DFT results

Formula & Space group & Functional & Remark & Formation energy [eV/atom] & experiment \\
\hline
In$_3$GaAlSb$_5$ (indium gallium aluminum antimonide) & Cm, monoclinic & PBE+D3(BJ) & doubtful: it includes the strain energy of another functional's geometry & -0.05 & - \\
Ca$_2$MnP$_2$O$_9$ & C2/c, monoclinic & PBE+U & - & -2.88 & - \\
WC-type NbN & P-6m2 & r2SCAN meta-GGA & - & -1.33 & NbN (phase not stated): formation enthalpy = -56.2 kcal/mol (298 K) \\
B$_4$C$_3$ & R-3m, rhombohedral & PET-MAD-S 1.6 (machine-learned potential) & - & 0.20 & - \\
LiNbO$_3$ (lithium niobium oxide) & P4mm, tetragonal & r2SCAN+rVV10 & - & -2.65 & LiNbO3 (hexagonal, R3c): formation enthalpy = -1365.2 kJ/mol (298 K) \\
AlB$_3$N$_2$As$_2$ & R3m, rhombohedral & PET-OMat-S (machine-learned potential) & - & -0.25 & - \\
ordered Ge$_{1.5}$Sn$_{1.5}$N$_4$ & P-6, hexagonal & DFT (PBEsol) & doubtful: it includes the strain energy of another functional's geometry & 0.02 & - \\
Al2PAs & P3m1 & DFT (PBE) & doubtful: it includes the strain energy of another functional's geometry & -0.54 & - \\